Relaxed structures from a DFT study of these cases:
- an S vacancy with added F near the interface of amorphous Al2O3 on monolayer MoS2
- an S vacancy near the interface of amorphous Al2O3 on monolayer MoS2

They can include metastable forms and reference structures, such as a clean host or a free molecule. Learned potentials proposed many of the starting structures, and made any amorphous part.

A periodic cell (Al60FH8Mo16O94S32, charge -1), relaxed in r2SCAN+rVV10:
211
Lattice="12.6898 0 0 0 10.9897 0 0 0 19.6064" pbc="T T T"
S 0.537 7.002 1.541
S 3.716 6.988 1.546
S 0.516 1.514 1.622
S 3.71 1.501 1.566
S 6.879 1.502 1.569
S 10.044 1.504 1.567
S 5.295 4.241 1.565
S 8.459 4.248 1.566
S 2.122 4.255 1.575
S 11.639 4.251 1.551
S 6.877 6.995 1.562
S 10.033 7.006 1.554
S 2.127 9.744 1.558
S 5.301 9.744 1.555
S 8.457 9.747 1.565
S 11.611 9.746 1.57
Mo 2.124 0.584 3.124
Mo 5.294 0.579 3.124
Mo 8.46 0.585 3.128
Mo 11.626 0.584 3.13
Mo 3.709 3.332 3.128
Mo 6.879 3.331 3.131
Mo 10.053 3.344 3.12
Mo 0.532 3.355 3.14
Mo 2.124 6.09 3.11
Mo 5.293 6.075 3.117
Mo 8.461 6.08 3.121
Mo 11.635 6.094 3.093
Mo 0.526 8.828 3.104
Mo 3.716 8.819 3.1
Mo 6.875 8.827 3.122
Mo 10.041 8.831 3.125
S 2.123 9.718 4.648
S 0.532 1.507 4.689
S 3.708 1.49 4.677
S 6.875 1.497 4.691
S 10.052 1.512 4.676
S 5.292 4.248 4.686
S 2.126 4.27 4.684
S 8.468 4.251 4.69
S 11.634 4.291 4.656
S 0.53 7.001 4.662
S 3.71 6.998 4.673
S 6.872 6.993 4.679
S 10.051 6.997 4.67
S 5.285 9.735 4.679
S 8.458 9.742 4.691
S 11.637 9.739 4.679
H 2.948 0.084 7.095
O 11.275 3.369 7.281
H 8 7.997 7.262
H 9.049 0.483 7.416
H 3.291 2.277 7.378
O 2.088 10.813 7.443
O 2.314 2.504 7.474
O 4.952 2.149 7.661
O 11.464 6.423 7.671
O 8.333 7.216 7.732
O 0.459 8.729 7.703
O 10.387 9.148 7.702
O 6.287 10.191 7.702
O 9.35 1.329 7.776
O 12.294 0.571 7.86
O 6.619 4.782 7.898
Al 11.075 1.855 8.003
O 3.795 4.838 8.028
O 0.902 5.151 8.01
F 3.92 9.253 7.983
Al 11.854 4.723 8.136
O 2.404 7.305 8.109
Al 0.567 6.952 8.207
Al 10.114 7.513 8.169
Al 2.16 9.097 8.159
Al 11.867 9.83 8.226
Al 5.758 0.727 8.348
Al 5.275 3.77 8.283
Al 1.296 1.235 8.365
Al 2.177 4.02 8.462
O 5.505 7.317 8.507
Al 6.987 6.297 8.589
Al 3.886 6.514 8.648
Al 5.569 9.154 8.983
O 7 1.485 9.327
O 0.582 2.693 9.297
Al 8.791 1.616 9.532
O 4.871 10.949 9.724
O 10.693 1.984 9.761
O 2.278 0.931 9.859
O 11.521 4.665 9.882
O 10.048 7.141 9.866
O 0.09 7.214 9.934
O 1.966 9.395 9.93
O 11.964 9.926 10.023
O 2.758 3.73 10.118
O 5.356 3.676 10.113
O 9.325 0.082 10.245
O 7.506 6.277 10.301
O 6.862 9.243 10.298
O 3.658 6.234 10.424
Al 3.288 10.556 10.424
O 4.419 8.762 10.65
Al 1.805 2.401 10.732
O 8.266 2.915 10.675
Al 11.868 3.051 10.7
Al 11.437 6.258 10.706
Al 11.075 0.264 10.836
Al 6.492 2.459 10.77
Al 0.461 8.74 10.822
Al 4.002 4.581 11.078
Al 8.171 10.1 11.083
Al 8.89 7.175 11.279
O 12.452 1.255 11.417
Al 3.359 7.635 11.491
Al 5.646 9.947 11.569
O 0.605 3.363 11.838
Al 6.777 5.752 11.795
O 9.19 8.854 11.801
O 7.027 0.21 11.954
O 1.693 7.97 12.036
O 10.674 3.48 12.137
O 10.143 6.148 12.054
O 3.949 10.604 12.123
Al 8.926 3.325 12.217
O 2.543 1.832 12.332
O 5.262 5.095 12.312
O 12.51 5.768 12.267
O 12.007 8.465 12.319
O 5.944 2.44 12.482
O 2.849 4.531 12.609
O 10.575 10.865 12.555
O 7.658 4.45 12.694
O 7.717 6.912 12.744
Al 0.663 1.729 12.912
Al 10.512 9.154 13.027
Al 0.998 4.564 13.108
Al 10.96 4.975 13.108
Al 0.43 7.247 13.13
O 6.151 9.093 13.076
O 8.78 1.896 13.203
O 3.972 7.284 13.169
Al 3.082 0.159 13.513
Al 7.036 1.315 13.517
O 1.308 0.158 13.681
Al 10.284 1.147 13.705
Al 3.118 2.902 13.694
Al 6.028 3.927 13.704
Al 3.422 5.746 13.924
O 11.95 1.673 14.125
Al 8.086 5.807 14.081
O 1.556 6.027 14.117
Al 4.829 8.559 14.052
O 1.409 3.041 14.235
O 9.592 4.808 14.286
O 12.156 4.483 14.373
O 4.279 4.043 14.513
O 9.432 8.703 14.457
O 3.738 1.431 14.571
O 6.912 0 14.736
O 12.061 7.25 14.68
Al 7.429 9.23 14.681
O 3.587 9.727 14.66
O 6.784 2.677 14.772
O 6.531 5.352 14.783
O 11.652 9.863 14.928
Al 0.223 0.068 15.048
O 9.736 0.544 15.222
Al 12.545 2.943 15.43
O 5.946 8.375 15.4
Al 12.664 5.748 15.713
O 3.708 6.13 15.666
O 8.434 6.632 15.702
Al 10.067 7.25 15.769
Al 9.837 4.442 16.04
Al 12.496 8.494 15.978
Al 9.994 9.908 16.009
O 1.134 9.712 16.078
O 0.474 1.377 16.261
Al 4.066 1.535 16.303
O 10.755 2.93 16.271
Al 2.875 9.691 16.268
Al 4.253 4.547 16.37
O 10.927 5.781 16.407
O 8.199 9.704 16.374
Al 6.935 2.844 16.544
Al 7.035 0.115 16.582
O 0.588 4.233 16.575
Al 7.014 5.596 16.553
O 0.923 7.09 16.649
Al 9.803 1.499 16.691
O 3.279 3.055 16.737
O 5.697 1.402 16.842
O 8.254 4.214 16.762
O 10.855 8.457 16.777
Al 2.649 6.782 16.945
O 5.815 4.191 17.008
O 3.009 0.291 17.098
O 8.104 1.539 17.111
Al 5.52 8.206 17.09
O 3.602 8.324 17.16
O 10.511 0.094 17.499
Al 1.381 0.849 17.647
Al 1.953 3.865 17.583
O 6.244 6.771 17.603
O 5.921 9.896 17.633
O 2.893 5.302 17.869
H 11.29 10.926 18.061
H 5.322 10.371 18.218
O 1.55 2.419 18.566
O 0.386 10.841 18.634
H 0.679 10.078 19.134
H 1.045 2.398 19.399

A periodic cell (Al60FH8Mo16O94S32, charge -2, net moment 1 μB), relaxed in r2SCAN+rVV10:
211
Lattice="12.6898 0 0 0 10.9897 0 0 0 19.6064" pbc="T T T"
S 5.109 4.368 1.402
S 3.531 7.163 1.423
S 6.737 7.196 1.413
S 3.509 1.673 1.489
S 6.683 1.659 1.475
S 9.854 1.679 1.504
S 1.893 4.447 1.484
S 8.275 4.421 1.475
S 11.443 4.431 1.495
S 0.333 7.177 1.452
S 9.861 7.191 1.478
S 1.951 9.931 1.492
S 5.073 9.92 1.465
S 8.264 9.922 1.49
S 11.42 9.931 1.513
S 0.308 1.703 1.57
Mo 5.163 6.216 2.879
Mo 5.095 0.747 3.033
Mo 8.257 0.759 3.047
Mo 3.508 3.531 3.019
Mo 6.673 3.5 3.018
Mo 9.853 3.524 3.049
Mo 1.92 6.29 2.99
Mo 8.27 6.266 3.016
Mo 11.444 6.274 3.031
Mo 0.346 9.003 3.034
Mo 3.505 8.988 3.005
Mo 6.656 9.004 3.032
Mo 1.925 0.769 3.055
Mo 11.431 0.764 3.079
Mo 0.334 3.546 3.086
Mo 9.847 9.007 3.058
F 3.293 7.27 4.24
S 5.082 4.487 4.547
S 0.345 1.693 4.635
S 3.521 1.694 4.588
S 6.665 1.679 4.602
S 9.836 1.692 4.606
S 8.246 4.435 4.587
S 1.962 4.495 4.593
S 11.427 4.47 4.606
S 0.367 7.178 4.588
S 6.614 7.154 4.557
S 9.846 7.172 4.596
S 1.946 9.894 4.585
S 5.057 9.873 4.599
S 8.241 9.914 4.609
S 11.45 9.908 4.617
H 8.28 6.953 6.808
S 3.804 8.091 6.754
H 2.915 10.831 6.896
H 8.989 1.404 7.005
O 11.459 3.286 7.263
H 3.339 2.212 7.46
O 2.35 2.469 7.514
O 8.533 6.808 7.729
O 10.501 9.014 7.734
O 2.361 10.711 7.674
O 9.498 1.377 7.816
O 4.875 2.064 7.792
O 11.553 6.325 7.753
O 0.558 8.605 7.771
O 12.422 0.481 7.883
O 6.761 4.52 7.997
O 0.995 5.099 8.046
O 5.695 10.081 7.986
Al 11.244 1.814 8.075
O 3.929 4.785 8.061
Al 11.963 4.634 8.17
Al 10.208 7.4 8.227
Al 2.266 8.923 8.221
Al 11.963 9.734 8.26
Al 1.41 1.163 8.421
Al 5.34 3.646 8.415
Al 0.617 6.87 8.401
Al 2.32 4.025 8.453
Al 5.612 0.682 8.586
Al 4.006 6.521 8.565
Al 7.187 6.01 8.689
O 5.791 7.102 8.656
O 2.354 7.175 8.854
Al 5.784 8.806 9.127
O 7.083 1.353 9.225
O 0.589 2.583 9.372
Al 8.829 1.523 9.522
O 10.755 1.889 9.813
O 2.402 0.967 9.906
O 11.57 4.581 9.917
O 10.032 7.061 9.926
O 12.684 7.203 10.043
O 1.992 9.475 9.994
O 2.785 3.768 10.146
O 12.004 9.877 10.06
O 5.407 3.486 10.237
O 9.389 10.977 10.24
O 5.022 0.428 10.325
O 7.624 6.117 10.408
O 4.445 8.866 10.417
O 6.955 9.236 10.394
O 4.037 6.187 10.473
Al 3.346 10.589 10.518
O 8.23 2.697 10.75
Al 1.877 2.41 10.766
Al 11.923 2.965 10.75
Al 11.427 6.168 10.757
Al 11.118 0.208 10.865
Al 6.421 2.053 10.866
Al 0.521 8.717 10.865
Al 4.116 4.516 11.11
Al 8.29 10.056 11.183
Al 8.93 7.109 11.373
Al 3.44 7.614 11.361
O 12.479 1.183 11.501
Al 5.71 10.083 11.588
O 0.662 3.298 11.891
Al 6.82 5.646 11.875
O 9.265 8.783 11.9
O 7.151 0.268 11.97
O 1.772 7.848 11.976
O 10.188 6.096 12.137
Al 8.943 3.224 12.214
O 10.698 3.424 12.17
O 3.897 10.321 12.247
O 12.548 5.692 12.312
O 2.615 1.751 12.37
O 12.129 8.476 12.42
O 5.314 5.007 12.452
O 5.959 2.337 12.627
O 2.929 4.446 12.636
O 10.571 10.825 12.594
O 7.73 4.373 12.77
O 7.731 6.851 12.818
Al 0.726 1.668 12.952
Al 1.077 4.514 13.146
Al 0.521 7.177 13.128
O 4.063 7.291 13.091
Al 10.614 9.124 13.126
O 6.214 9.154 13.059
Al 11.008 4.903 13.166
O 8.842 1.876 13.315
Al 3.106 0.075 13.589
Al 7.118 1.299 13.631
O 1.344 0.1 13.739
Al 3.194 2.832 13.731
Al 10.339 1.105 13.76
Al 6.083 3.84 13.787
Al 3.562 5.719 13.865
Al 4.873 8.578 13.997
Al 8.142 5.736 14.143
O 1.658 5.996 14.098
O 12.004 1.62 14.176
O 1.477 2.981 14.274
O 12.223 4.424 14.425
O 9.666 4.779 14.375
O 9.479 8.652 14.525
O 3.783 1.35 14.627
O 4.343 3.951 14.577
O 12.108 7.169 14.712
Al 7.496 9.18 14.723
O 3.628 9.67 14.742
O 6.985 10.941 14.796
O 6.867 2.63 14.883
O 6.596 5.275 14.855
O 11.695 9.796 14.932
Al 0.252 0.019 15.093
O 9.8 0.482 15.278
O 5.99 8.327 15.364
Al 12.609 2.89 15.468
O 3.806 6.095 15.631
Al 0.007 5.687 15.764
O 8.487 6.575 15.768
Al 10.124 7.183 15.813
Al 12.55 8.425 15.989
Al 9.889 4.389 16.121
O 1.162 9.663 16.133
Al 10.035 9.845 16.069
O 0.522 1.328 16.3
O 10.807 2.873 16.332
Al 2.906 9.637 16.331
Al 4.12 1.47 16.357
Al 4.308 4.498 16.389
O 8.245 9.645 16.437
O 10.985 5.725 16.488
Al 7.084 0.058 16.642
Al 6.989 2.794 16.645
O 0.644 4.182 16.619
Al 7.067 5.537 16.612
Al 9.855 1.439 16.747
O 0.988 7.028 16.657
O 3.34 2.987 16.787
O 10.922 8.4 16.811
O 5.748 1.342 16.912
O 8.312 4.164 16.861
Al 2.723 6.725 16.9
O 5.859 4.141 17.078
Al 5.554 8.146 17.057
O 3.048 0.234 17.163
O 8.159 1.476 17.185
O 3.648 8.261 17.182
O 10.559 0.029 17.553
Al 2.02 3.815 17.608
O 6.281 6.733 17.617
O 5.949 9.826 17.636
Al 1.424 0.814 17.689
O 2.985 5.25 17.826
H 11.362 10.88 18.092
H 5.354 10.276 18.246
O 1.587 2.385 18.599
O 0.376 10.835 18.653
H 0.636 10.036 19.112
H 1.001 2.388 19.381

A periodic cell (Al60FH8Mo16O94S32, charge -3), relaxed in r2SCAN+rVV10:
211
Lattice="12.6898 0 0 0 10.9897 0 0 0 19.6064" pbc="T T T"
S 5.028 4.346 1.337
S 6.673 7.194 1.337
S 6.593 1.639 1.426
S 8.198 4.413 1.416
S 0.25 7.191 1.428
S 3.435 7.164 1.407
S 9.785 7.196 1.424
S 4.975 9.899 1.438
S 8.187 9.925 1.431
S 0.231 1.715 1.538
S 3.427 1.657 1.454
S 9.775 1.68 1.458
S 11.37 4.438 1.454
S 1.818 4.468 1.463
S 1.869 9.923 1.489
S 11.341 9.942 1.471
Mo 5.096 6.212 2.77
Mo 5.006 0.735 2.998
Mo 1.842 0.778 3.03
Mo 8.174 0.755 2.997
Mo 11.346 0.77 3.04
Mo 3.446 3.52 2.97
Mo 6.592 3.489 2.955
Mo 9.773 3.526 2.998
Mo 1.825 6.324 2.987
Mo 8.188 6.267 2.951
Mo 11.35 6.28 2.993
Mo 0.243 9.014 3.013
Mo 3.403 8.96 3.006
Mo 6.594 8.982 2.965
Mo 9.761 9.015 3.006
Mo 0.252 3.561 3.054
F 3.029 7.364 4.328
S 8.158 4.438 4.522
S 5.005 4.515 4.475
S 6.51 7.138 4.484
S 9.744 7.18 4.547
S 0.257 1.707 4.599
S 3.448 1.696 4.552
S 6.582 1.677 4.551
S 9.745 1.697 4.559
S 1.898 4.494 4.558
S 11.335 4.474 4.567
S 0.239 7.186 4.565
S 1.844 9.916 4.566
S 5.002 9.862 4.551
S 8.152 9.907 4.551
S 11.347 9.921 4.583
H 8.399 6.876 6.793
S 3.715 7.998 6.877
H 2.87 10.748 6.887
H 9.088 1.44 6.974
O 11.577 3.307 7.286
H 3.387 2.228 7.461
O 2.397 2.489 7.533
O 8.621 6.784 7.73
O 2.44 10.713 7.749
O 9.571 1.415 7.802
O 4.916 2.091 7.794
O 11.646 6.34 7.808
O 10.583 9.007 7.757
O 12.488 0.483 7.915
O 0.652 8.598 7.895
O 5.733 10.108 7.949
O 6.833 4.524 8.032
Al 11.32 1.835 8.088
O 4.001 4.795 8.087
O 1.103 5.156 8.134
Al 12.061 4.654 8.202
Al 10.28 7.395 8.248
Al 12.03 9.736 8.302
Al 1.471 1.181 8.444
Al 5.41 3.654 8.434
Al 2.342 8.948 8.368
Al 2.409 4.04 8.47
Al 0.705 6.892 8.529
Al 5.654 0.7 8.562
Al 4.091 6.528 8.604
O 5.877 7.127 8.633
Al 7.256 6.026 8.698
Al 5.802 8.831 9.084
O 7.13 1.359 9.199
O 2.458 7.231 9.229
O 0.628 2.591 9.397
Al 8.87 1.537 9.501
O 10.79 1.901 9.819
O 2.475 1.019 9.919
O 11.62 4.589 9.938
O 10.051 7.051 9.944
O 12.684 7.23 10.116
O 1.99 9.559 10.108
O 12.013 9.889 10.099
O 2.828 3.797 10.174
O 9.417 10.985 10.223
O 5.084 0.458 10.322
O 5.455 3.467 10.256
O 7.649 6.123 10.428
O 4.442 8.906 10.36
O 6.97 9.25 10.372
O 4.232 6.157 10.489
Al 3.398 10.639 10.549
Al 1.915 2.441 10.785
O 8.262 2.684 10.75
Al 11.952 2.969 10.768
Al 11.437 6.165 10.787
Al 11.128 0.228 10.876
Al 6.452 2.016 10.869
Al 0.514 8.754 10.937
Al 4.183 4.499 11.134
Al 3.334 7.578 11.149
Al 8.316 10.06 11.158
Al 8.942 7.106 11.39
O 12.492 1.194 11.517
Al 5.747 10.081 11.579
O 0.687 3.306 11.909
Al 6.814 5.662 11.886
O 9.277 8.787 11.894
O 7.188 0.268 11.962
O 1.76 7.84 11.999
Al 8.959 3.227 12.214
O 10.716 3.43 12.175
O 10.198 6.098 12.166
O 12.552 5.687 12.339
O 3.972 10.362 12.257
O 2.636 1.76 12.384
O 5.336 4.985 12.502
O 12.133 8.49 12.471
O 5.992 2.325 12.634
O 10.574 10.834 12.597
O 2.947 4.45 12.657
O 7.752 4.381 12.766
O 7.741 6.855 12.836
Al 0.746 1.671 12.962
O 4.051 7.296 13.022
O 6.247 9.146 13.044
Al 10.608 9.136 13.14
Al 1.094 4.516 13.173
Al 11.022 4.896 13.188
Al 0.524 7.173 13.152
O 8.863 1.883 13.32
Al 3.129 0.068 13.594
Al 7.144 1.296 13.636
O 1.36 0.095 13.727
Al 10.352 1.107 13.773
Al 3.211 2.831 13.755
Al 6.104 3.825 13.805
Al 3.579 5.755 13.833
Al 4.868 8.563 13.936
Al 8.16 5.724 14.146
O 1.66 6.004 14.113
O 12.018 1.616 14.181
O 1.492 2.977 14.29
O 12.236 4.413 14.445
O 9.681 4.759 14.391
O 9.476 8.654 14.521
O 3.785 1.338 14.643
O 4.375 3.914 14.599
O 12.085 7.148 14.737
Al 7.484 9.17 14.698
O 3.64 9.658 14.723
O 6.986 10.935 14.789
O 6.902 2.62 14.894
O 6.622 5.259 14.865
O 11.692 9.793 14.94
Al 0.271 10.987 15.085
O 9.799 0.475 15.282
O 5.979 8.312 15.328
Al 12.621 2.875 15.484
O 3.818 6.084 15.609
Al 0.009 5.67 15.792
O 8.514 6.559 15.77
Al 10.152 7.162 15.81
Al 12.552 8.416 16.003
Al 9.896 4.373 16.14
O 1.181 9.632 16.085
Al 10.025 9.83 16.07
O 0.536 1.306 16.295
O 10.815 2.855 16.345
Al 2.92 9.625 16.314
Al 4.124 1.459 16.37
Al 4.316 4.487 16.385
O 8.235 9.631 16.427
O 10.994 5.703 16.517
Al 7.083 0.046 16.638
O 0.654 4.165 16.638
Al 7.082 5.522 16.617
Al 6.996 2.782 16.657
O 0.99 7.014 16.664
Al 9.859 1.422 16.758
O 3.347 2.973 16.804
O 10.92 8.39 16.814
O 5.755 1.335 16.912
O 8.322 4.15 16.881
Al 2.731 6.714 16.88
Al 5.554 8.132 17.023
O 5.868 4.131 17.081
O 3.05 0.217 17.159
O 8.162 1.458 17.193
O 3.653 8.246 17.16
O 10.552 0.006 17.556
Al 2.034 3.806 17.629
O 6.286 6.729 17.595
O 5.937 9.81 17.609
Al 1.431 0.804 17.694
O 3.005 5.244 17.806
H 11.359 10.844 18.088
H 5.375 10.232 18.27
O 1.585 2.371 18.602
O 0.369 10.773 18.578
H 0.65 10.146 19.249
H 0.991 2.376 19.381

A periodic cell (Al60FH8Mo16O94S32, charge -1, net moment 2 μB), relaxed in r2SCAN+rVV10:
211
Lattice="12.6898 0 0 0 10.9897 0 0 0 19.6064" pbc="T T T"
S 5.132 4.53 1.391
S 3.549 7.322 1.435
S 6.762 7.35 1.399
S 3.527 1.841 1.476
S 6.712 1.82 1.458
S 9.883 1.834 1.499
S 1.911 4.603 1.486
S 8.305 4.576 1.465
S 11.47 4.584 1.496
S 0.357 7.332 1.458
S 9.889 7.346 1.473
S 1.981 10.087 1.494
S 5.092 10.079 1.46
S 8.295 10.079 1.478
S 11.442 10.085 1.514
S 0.325 1.856 1.578
Mo 5.189 6.375 2.871
Mo 5.117 0.921 3.016
Mo 8.282 0.916 3.036
Mo 3.533 3.692 3.012
Mo 6.699 3.659 3.005
Mo 9.878 3.677 3.047
Mo 1.944 6.445 3
Mo 8.294 6.421 3.006
Mo 11.464 6.426 3.034
Mo 3.53 9.144 3.015
Mo 0.366 9.162 3.033
Mo 6.689 9.161 3.015
Mo 1.955 0.931 3.051
Mo 11.45 0.914 3.082
Mo 0.357 3.701 3.091
Mo 9.87 9.161 3.056
F 3.299 7.444 4.28
S 5.11 4.646 4.537
S 6.644 7.315 4.542
S 0.368 1.845 4.635
S 6.69 1.841 4.587
S 9.854 1.846 4.604
S 3.551 1.861 4.58
S 1.988 4.646 4.594
S 8.269 4.592 4.578
S 11.447 4.62 4.612
S 0.379 7.331 4.584
S 9.863 7.324 4.594
S 1.968 10.061 4.573
S 5.102 10.065 4.567
S 8.263 10.071 4.598
S 11.469 10.059 4.62
H 8.288 6.867 6.809
S 4.012 8.374 6.844
H 2.557 10.784 6.754
H 8.916 1.452 7.013
O 11.406 3.262 7.254
H 3.3 2.132 7.452
O 2.324 2.413 7.515
O 11.546 6.294 7.731
O 8.525 6.744 7.737
O 0.547 8.594 7.74
O 10.484 8.979 7.726
O 2.292 10.713 7.678
O 9.44 1.342 7.807
O 4.865 1.967 7.785
O 12.367 0.463 7.869
O 6.75 4.427 7.989
O 0.972 5.037 8.038
O 5.687 9.939 8.002
Al 11.181 1.786 8.054
O 3.916 4.716 8.072
Al 11.938 4.593 8.17
Al 10.2 7.366 8.224
Al 2.243 8.935 8.207
Al 11.941 9.71 8.244
Al 0.601 6.827 8.316
Al 1.347 1.139 8.432
Al 5.325 3.552 8.408
Al 2.282 3.954 8.465
O 2.395 7.119 8.49
Al 5.582 0.581 8.586
Al 7.199 5.906 8.69
Al 4.01 6.403 8.67
O 5.765 6.977 8.708
O 7.052 1.246 9.245
Al 5.794 8.687 9.2
O 0.577 2.566 9.367
Al 8.806 1.456 9.525
O 10.739 1.846 9.804
O 2.312 0.874 9.928
O 11.556 4.549 9.915
O 10.076 7.053 9.93
O 0.081 7.132 10.007
O 2.059 9.336 9.982
O 12.043 9.838 10.047
O 2.781 3.685 10.147
O 5.384 3.415 10.226
O 9.393 10.922 10.245
O 4.969 0.311 10.294
O 7.663 6.049 10.394
O 6.98 9.167 10.403
O 3.866 6.14 10.491
O 4.502 8.745 10.504
Al 3.312 10.546 10.547
O 8.209 2.644 10.738
Al 11.905 2.928 10.746
Al 1.849 2.349 10.778
Al 11.467 6.14 10.756
Al 11.126 0.158 10.863
Al 6.418 2.005 10.872
Al 0.526 8.653 10.862
Al 4.09 4.452 11.124
Al 8.291 10.012 11.201
Al 8.955 7.069 11.372
O 12.482 1.144 11.491
Al 3.447 7.585 11.464
Al 5.692 9.997 11.602
O 0.648 3.255 11.893
Al 6.856 5.583 11.865
O 9.267 8.742 11.918
O 7.117 0.212 11.963
O 1.77 7.837 12.024
O 10.206 6.051 12.124
Al 8.935 3.161 12.206
O 10.686 3.373 12.165
O 12.562 5.654 12.305
O 3.864 10.258 12.258
O 2.609 1.705 12.37
O 5.329 4.964 12.396
O 12.107 8.406 12.388
O 5.945 2.29 12.624
O 2.924 4.403 12.643
O 10.585 10.778 12.592
O 7.735 4.313 12.775
O 7.748 6.796 12.805
Al 0.718 1.623 12.959
Al 1.069 4.465 13.148
Al 0.511 7.136 13.144
O 6.199 9.094 13.079
Al 10.62 9.079 13.137
Al 11.001 4.856 13.159
O 4.065 7.224 13.15
O 8.83 1.809 13.299
Al 3.1 0.017 13.614
Al 7.102 1.249 13.637
O 1.339 0.055 13.749
Al 3.191 2.783 13.734
Al 10.335 1.058 13.757
Al 6.08 3.803 13.779
Al 3.527 5.662 13.912
Al 4.881 8.518 14.047
Al 8.141 5.698 14.148
O 1.647 5.938 14.118
O 11.998 1.577 14.176
O 1.473 2.934 14.272
O 12.218 4.383 14.416
O 9.665 4.746 14.373
O 9.479 8.611 14.541
O 3.784 1.306 14.631
O 4.338 3.925 14.569
O 12.127 7.14 14.709
O 6.589 5.239 14.848
Al 7.51 9.135 14.757
O 3.624 9.617 14.766
O 6.988 10.892 14.806
O 6.857 2.588 14.877
O 11.701 9.749 14.923
Al 0.245 10.974 15.102
O 9.804 0.441 15.281
O 6.003 8.287 15.402
Al 12.603 2.853 15.468
O 3.794 6.05 15.665
Al 0.017 5.652 15.756
O 8.475 6.541 15.773
Al 10.109 7.152 15.834
Al 12.554 8.384 15.995
Al 9.892 4.355 16.117
Al 10.042 9.812 16.082
O 1.151 9.638 16.175
O 0.518 1.295 16.301
O 10.808 2.84 16.328
Al 4.121 1.43 16.364
Al 4.31 4.457 16.402
Al 2.902 9.595 16.358
O 10.986 5.696 16.479
O 8.255 9.61 16.458
Al 6.99 2.754 16.641
O 0.644 4.147 16.61
Al 7.063 5.498 16.614
Al 7.087 0.02 16.657
Al 9.856 1.408 16.745
O 0.991 6.994 16.667
O 3.34 2.952 16.78
O 10.928 8.367 16.819
O 5.749 1.302 16.916
O 8.312 4.126 16.851
Al 2.72 6.683 16.939
O 5.863 4.099 17.078
Al 5.559 8.107 17.095
O 3.047 0.199 17.173
O 8.161 1.44 17.185
O 3.648 8.222 17.211
O 10.571 0.004 17.555
Al 2.016 3.776 17.603
O 6.281 6.685 17.637
Al 1.42 0.777 17.69
O 5.958 9.789 17.663
O 2.977 5.206 17.86
H 11.37 10.877 18.102
H 5.362 10.246 18.268
O 1.585 2.351 18.593
O 0.386 10.831 18.707
H 0.565 9.923 18.956
H 0.993 2.364 19.373
